First-principles data

Crystal; Space group; System; Functional; Remark; Result
low-cristobalite SiO2(101) carrying 4.9 single (Q³) SiOH groups per 100 Å²; -; "reaction O-AlMeCl* + NH3 → O-AlMe(NH2)* + HCl (co-reactant's ligand exchange; following O-H* + AlMe2Cl → O-AlMeCl* + CH4; the grafted Al is bonded to one O and one OH of the surface), 1.63 nm² supercell"; HSE06-D3(BJ)//r2SCAN+rVV10; "not checked against measurements; includes a rearrangement of the surface"; adsorption energy before reaction (negative if bound) -1.30 eV
hydroxylated m-HfO2(-111) (2.3 terminal OH nm⁻², 2.3 bridging OH nm⁻²); -; reaction O-H* + Si(OEt)4 → O-Si(OEt)3* + EtOH (first ligand exchange), 1.31 nm² surface cell; HSE06-D3(BJ)//r2SCAN+rVV10; "r2SCAN+rVV10 missed its lab check on barriers; the path ends above the lowest product, and the step's own rise may be far lower"; overall barrier (largest rise from any state to a later one, desorption included) 0.90 eV
decomposition of chemisorbed or physisorbed CH2C(CH2)NH to surface-bound CH2C(CH2)N and H on Hf/N-terminated HfN(100); -; -; optB88-vdW//rev-vdW-DF2; the same calculation in rev-vdW-DF2 missed its lab check; activation barrier from the adsorbed reactant 1.46 eV
zinc-blende Si0.5Ge0.5; -; Fe atom occupying a Si lattice site (Fe_Si), an ordered alloy, charge 0, spin 2, about C3v symmetry, nucleus: Ge with 3 Si at 2.39 to 2.40 Å and 1 Fe at 2.47 Å, 2.47 Å from the atom with the most spin; PBEsol on HSE06 geometries; "not a gapped ground state in this method; the isotropic part lacks core polarization"; "isotropic ⁷³Ge hyperfine coupling a 1.34 MHz; axial ⁷³Ge hyperfine coupling b (A∥ = a + 2b) 0.45 MHz"
gaseous AlCl2(NC4H8); -; name: dichloro(pyrrolidino)aluminium; binary-encounter-Bethe (BEB) theory on G0W0 levels//ωB97X-D3(BJ); not checked against measurements; electron energy at the peak of the ionization cross section 71 eV
c-Si; -; Sn-Ni pair (Sn_Si–Ni_i), charge +1, spin 1/2, about Cs symmetry, nucleus: Si with 4 Si at 2.34 to 2.37 Å, 4.46 Å from the atom with the most spin, mean of 2 alike; r2SCAN on HSE06 geometries; "sensitive to the k-mesh; the isotropic part lacks core polarization"; "isotropic ²⁹Si hyperfine coupling a -4.98 MHz; axial ²⁹Si hyperfine coupling b (A∥ = a + 2b) -2.53 MHz"
amorphous Ga-Zn oxide (Ga:Zn = 1:2); -; "Ga atom (bonded to 4 O; to 5 O without the defect; 2.24 Å from the defect) at an O vacancy (charge +2; the missing O was bonded to 2 Ga and 2 Zn; nearest metals Zn at 2.1 Å, Ga at 2.2 Å, Ga at 2.5 Å, Zn at 2.6 Å and Zn at 3.1 Å)"; LAK on r2SCAN geometries; "such values missed their lab check; a learned potential made the glass; includes a lasting rearrangement of the glass"; quadrupole coupling C_Q of ⁷¹Ga 21.7 MHz
amorphous Si3N4 with 4.3 NH2 and 4.3 NH per nm²; -; etch step (*N)3SiF + HF(g) + HF(g) → (*N)2SiF2 + *NH + HF(g) (HF breaking the Si-N back bond, with a second HF as the proton's relay), at the Si that starts bonded to F at 1.60, N at 1.73, N at 1.76 and N at 1.78 Å, whose 1.78 Å bond breaks, 1.16 nm² cell; transition-state theory on RPBE//r2SCAN+rVV10; "r2SCAN+rVV10 missed its lab check on barriers; a higher saddle may lie on the way; a proton is already shared or passed in the adsorbed state; its edge-sharing tetrahedra may be unusually reactive; one patch of a glass that a learned potential made; one site of one small amorphous model; the surface is metastable, as it has a lower form"; "log10 of the rate constant of crossing the barrier in s⁻¹ (from the adsorbed state, 25 °C) -2.0; log10 of the rate constant of crossing the barrier in s⁻¹ (from the adsorbed state, 250 °C) 4.3; log10 of the rate constant of crossing the barrier in s⁻¹ (from the adsorbed state, 600 °C) 7.7"
rhombohedral perovskite AlLaO3; -; Pd atom occupying a La lattice site (Pd_La); HSE06 hybrid DFT; "less sure for a partly filled d or f shell; r2SCAN misplaces the host's 4f levels; the host's gap may be too narrow"; "transition level above valence band (-2/-3) 4.03 eV; transition level below conduction band (-2/-3) 1.45 eV"
interstitial O near the interface of amorphous Al2O3 on amorphous InGaZnO4; -; 0.5 Å into the amorphous InGaZnO4 from interface 2, bonded to 1 O + 1 Zn at charge +2, bonded to 1 Al + 2 In + 1 Zn at charge -2, Fermi level at the VBM of amorphous InGaZnO4, against O2 molecules; r2SCAN meta-GGA; "one site in one model; not converged with the cell's size; its depth differs with its charge; not checked against measurements"; formation energy (charge -1) 1.65 eV
the aqueous oxidation of the Si-H bond of SiF3-H by H2O2 with HF; -; 3 further explicit waters, etchant at 1 mol/L, its parts already together, multistep oxidation; ωB97M-V/SMD//B3LYP-D4; "this method missed its lab check; the change with temperature is unreliable"; "Gibbs energy barrier at 80 °C (largest rise from the reactants or any minimum reached first) 89.4 kJ/mol; log10 of the Eyring rate per bond in s⁻¹ (80 °C, 1 mol/L of preassociated etchant) -0.4"
4H-SiC; P63mc; Mg on Si's site next to Mg on Si's site, in its lowest form at each charge; HSE06 hybrid DFT; "the spin is unsure; not checked against measurements"; "change in formation energy at a hydrostatic volume change of -1.5% (charge +1, Fermi level at the valence band top) 329 meV; change in formation energy at a hydrostatic volume change of +1.5% (charge +1, Fermi level at the valence band top) -328 meV; change in formation energy at -2% biaxial strain in the (001) plane (charge +1, Fermi level at the valence band top) 773 meV; change in formation energy at +2% biaxial strain in the (001) plane (charge +1, Fermi level at the valence band top) -768 meV; change in formation energy at -1% strain under uniaxial stress along [100] in the most favourable orientation (charge +1, Fermi level at the valence band top) 200 meV; change in formation energy at +1% strain under uniaxial stress along [100] in the most favourable orientation (charge +1, Fermi level at the valence band top) -137 meV"
V_N + O near the Al2O3/GaN(0001) interface; -; depth 1.5 Å in the GaN, Ga-polar (0001) face against Al2O3, interface 1; HISS; "one site in one model; the defect moves or rebonds away from this site; includes a wider rearrangement of the stack; a lower state of another sort isn't counted; not checked against measurements"; binding energy (positive if bound) relative to a free O atom (Fermi level at the VBM of GaN) 3.05 eV
amorphous indium gallium zinc oxide with an atomic ratio of In:Ga:Zn = 1:1:2; -; "O atom (bonded to 2 In and 1 Ga; 3.70 Å from the defect) at an O vacancy with one H 2.4 Å away (charge -1; as H on metal; the missing O was bonded to 1 In, 1 Ga and 2 Zn; the metals nearest to the vacant site are Zn at 1.5 Å, Zn at 1.6 Å, In at 2.0 Å, Ga at 3.0 Å and Ga at 3.6 Å)"; LAK on r2SCAN geometries; "such values missed their lab check; a learned potential made the glass; it may ionize in a larger cell; metals trap two of the electrons, and in HSE06 such forms are almost never as stable as charge +1; includes a lasting rearrangement of the glass"; quadrupole coupling C_Q of ¹⁷O 4.73 MHz
product complex of the gas-phase ligand exchange Co(Me-amd)2 + Al(CH3)3 → Co(Me-amd)(CH3) + Al(Me-amd)(CH3)2; -; "quartet; Me-amd: N,N'-dimethylacetamidinate"; ωB97X-D3(BJ); -; "Al-N distance (bond that the reaction forms) 1.96 Å; Al-N Mayer bond order (bond that the reaction forms) 0.55"
hexagonal Re; P6_3/mmc; free-standing (0001) nanofilm (thickness 2.9 nm), 13-atomic-layer-thick film; PBEsol on rescaled r2SCAN geometries; this method missed its lab check on elements' work functions; work function 5.03 eV
tetragonal Al2Cu; I4/mcm; substitutional-interstitial Ru-C pair (Ru on the Cu site), θ-type cell of 96 sites, r = 2.39 Å, 2 common host neighbours, 4 Al around C; RPBE on rescaled r2SCAN geometries; not checked against measurements; binding energy (positive if they attract) 0.127 eV
reaction Ru(acac)2(CO)2* → Ru(acac)2(CO)* + CO* on Ru(0001) precovered with 4.4 C2H5 per nm²; -; 1.59 nm² cell, acac: acetylacetonate; harmonic transition-state theory on optB88-vdW//rev-vdW-DF2; "the same calculation in rev-vdW-DF2 missed its lab check on clean surfaces' barriers; the layer rearranges into a higher form than its reference, and a lower one may exist; the search may have missed a lower arrangement of the layer; may be too fast, as any rise to the separated fragments isn't counted"; "log10 of the forward rate constant in s⁻¹ (200 °C) 8.9; log10 of the forward rate constant in s⁻¹ (300 °C) 9.6; log10 of the forward rate constant in s⁻¹ (400 °C) 10.1"
gas-phase abstraction Rh(EtCp)(chd) + CH3 → Rh(cyclo[C(CHCH3)CHCHCHCH])(chd) + CH4; -; chd: 1,3-cyclohexadiene; ωB97M-V//ωB97X-D3(BJ); this method missed its lab check on transition metals' reaction enthalpies; "reaction enthalpy at 298 K -65.0 kJ/mol; Gibbs energy of reaction at 100 °C and 1 bar -68.8 kJ/mol; Gibbs energy of reaction at 200 °C and 1 bar -69.5 kJ/mol; Gibbs energy of reaction at 300 °C and 1 bar -70.0 kJ/mol; Gibbs energy of reaction at 400 °C and 1 bar -70.5 kJ/mol"
Hf; P63/mmc; dissolved Cd; PBEsol on r2SCAN geometries; the same calculation in r2SCAN missed its lab check on differences between solutes; equilibrium activation energy of diffusion by vacancies, from its most stable site 3.24 eV
gaseous MoF5; -; name: molybdenum pentafluoride; G0W0@ωB97X-D3(BJ)//ωB97X-D3(BJ); not checked against measurements; "binding energy of occupied level 1 (counted from the highest, with levels of like energy grouped) 10.5 eV; binding energy of occupied level 2 (counted from the highest, with levels of like energy grouped) 15.0 eV; binding energy of occupied level 3 (counted from the highest, with levels of like energy grouped) 15.2 eV; binding energy of occupied level 4 (counted from the highest, with levels of like energy grouped) 15.5 eV; binding energy of occupied level 5 (counted from the highest, with levels of like energy grouped) 16.5 eV; binding energy of occupied level 6 (counted from the highest, with levels of like energy grouped) 16.8 eV"
the reaction Si3H8* → SiH3SiH2* + SiH3* on Ni/Si-terminated NiSi(111) precovered with 0.6 iPr-dad per nm²; -; 1.54 nm² cell, iPr-dad: 1,4-diisopropyl-1,4-diazabutadiene; harmonic transition-state theory on r2SCAN+rVV10//rev-vdW-DF2; "the same calculation in rev-vdW-DF2 missed its lab check on clean surfaces' barriers; an adsorbed state may be short-lived; a lower path, on which other bonds change too, may exist"; "log10 of the forward rate constant in s⁻¹ (200 °C) 8.2; log10 of the forward rate constant in s⁻¹ (300 °C) 8.6; log10 of the forward rate constant in s⁻¹ (400 °C) 8.9"
Ru at the coincidence interface of Cu(111) with two sheets of 2H-MoS2; -; most stable site, one solute atom per 1.04 nm², matched at 19:12 surface cells, rotated by 6.6°, MoS2 strained by -0.2% and -0.2%; r2SCAN+rVV10; an idealized interface, with no sites tried inside the MoS2; "shortest Ru-S distance from the solute 2.30 Å; shortest Ru-Cu distance from the solute 2.66 Å; shortest Ru-Mo distance from the solute 2.88 Å; Bader charge of the Ru solute 0.09 e; Hirshfeld magnetic moment of the Ru solute 0.00 μB; Voronoi volume of the Ru solute 13.0 Å³"
W-substituted SrZrO3 perovskite (1 W replacing Zr, 1 Sr vacancy, 8-f.u. cell); -; 0 K clamped monodomain response, lowest-energy atomic arrangement found, zero-stress geometry in P1, axes a_pc ≤ b_pc ≤ c_pc; DFT (PBEsol); "the same calculation in r2SCAN+rVV10 missed its lab check; the cell is polar, so this may be a frozen ferroelectric's response"; "lowest principal static permittivity 35.3; middle principal static permittivity 48.8; highest principal static permittivity 58.7"
amorphous In-Zn-O with In:Zn = 1:3; -; "O atom (bonded to 1 In and 3 Zn; 3.72 Å from the defect) at interstitial H (charge -1; as a hydroxyl; nearest metals Zn at 2.3 Å, Zn at 2.4 Å, Zn at 2.5 Å, Zn at 2.5 Å and Zn at 2.5 Å)"; LAK on r2SCAN geometries; "such values missed their lab check; a learned potential made the glass; it may ionize in a larger cell; metals trap two of the electrons, and in HSE06 such forms are almost never as stable as charge +1"; quadrupole coupling C_Q of ¹⁷O 2.63 MHz
a shorted capacitor of wurtzite Al0.67Sc0.33N (0001) between Pt(111) electrodes; -; 8 cation planes thick, ordered alloy with zigzag chains of the rarer cation, fcc Pt strained to fit the film, single domain, with 1/3 O added for each outermost cation at its top interface, polarized away from the top interface, at the interface that the polarization points away from; r2SCAN+rVV10; "not checked against measurements; an interface reacted"; "areal density of N-N bonds 3.6 per nm²; shortest length of N-N bonds 1.40 Å; mean length of N-N bonds 1.40 Å"
hexagonal GaN; -; B-Li pair (B_Ga–Li_Ga), charge -2, C1 symmetry, local vibrational mode: the 4th highest of 8 found about its light atoms, mostly of atoms other than the defect's B, in a phonon gap; r2SCAN meta-GGA; further local modes may be missing; "share of the mode's kinetic energy (on an N 1.69 Å from the defect's B) 0.24; share of the mode's kinetic energy (on an N 1.70 Å from the defect's B) 0.15; share of the mode's kinetic energy (on a nearby Li) 0.11; share of the mode's kinetic energy (on a nearby N) 0.10; share of the mode's kinetic energy (on an N 1.55 Å from the defect's B) 0.08; share of the mode's kinetic energy (on the defect's B) 0.08"
hydroxylated anatase TiO2(001), with 4.7 terminal OH per nm²; -; reaction OH* + H2O2 → OOH* + H2O (surface group's replacement), 1.28 nm² cell; r2SCAN+rVV10; -; "zero-point correction to the activation barrier (from the adsorbed state) -0.09 eV; zero-point correction to the transition-state energy (relative to the separated reactants) 0.01 eV; zero-point correction to the adsorption energy before reaction 0.10 eV; zero-point correction to the reaction energy (from the separated reactants to the separated products) -0.02 eV"
cubic Y2O3; -; Si-Zr pair (Si_Y–Zr_Y), charge +1, spin 1/2, on the Y site with 6 O at a mean 2.28 Å and the Y site with 6 O at a mean 2.28 Å, about C1 symmetry, nucleus: Y with 6 O at 2.21 to 2.66 Å, 3.98 Å from the atom with the most spin; DD-PBE0 on HSE06 geometries; this charge is never the stable one; net spin on the atom (in its Voronoi cell) 0.124 electrons
zinc-blende ZnTe; -; interstitial Ag (Ag_i); HSE06 hybrid DFT; -; distance from the Ag atom to its nearest neighbour, Zn (charge +1) 2.75 Å
F/AlN(0001) at θ = 0.75 F per surface Al; -; "surface F atom (bonded to Al; level with the adsorbate-free surface's top heavy atom; one of 5 alike) beside intact adsorbed SiCl4, adsorbate coverage of 1.00 per nm²"; PBEsol ΔSCF on r2SCAN+rVV10 geometries; "its lab check passed, but had no case like this; the slab has an unscreened polarization field; the slab's own field lowers the top's lines by roughly 0.55 eV against the substrate's; at best metastable, as a reacted form is lower; a bond of the surface opens"; core-level F 1s binding energy (from the vacuum level of the adsorbate-free surface, calibrated to one measured line) 690.00 eV
gaseous AlH(NHtBu); -; name: (tert-butylamido)hydridoaluminium; binary-encounter-Bethe (BEB) theory on G0W0 levels//ωB97X-D3(BJ); not checked against measurements; "total electron-impact ionization cross section at 8 eV 0.0526 Å²; total electron-impact ionization cross section at 10 eV 0.596 Å²; total electron-impact ionization cross section at 12 eV 1.33 Å²; total electron-impact ionization cross section at 15 eV 3.36 Å²; total electron-impact ionization cross section at 20 eV 7.57 Å²; total electron-impact ionization cross section at 30 eV 13.3 Å²"